Computed values

| Formula | Symmetry | System | Functional | Computed minimum vertical band gap [eV] | Energy relative to the unstrained structure [meV per atom] | Uniaxial normal stress (compression negative) [GPa] |
|---|---|---|---|---|---|---|
| Si₂SnGe | Cc | ε_[001] = -2%, uniaxial | HSE06 hybrid DFT | 0.881 | 3.991 | -2.666 |